Task: estimate the PBE result for Fe5Ga3Al2 (C2/m).
Answer: mean distance from the Fe site to its 12 nearest neighbours 2.617 Å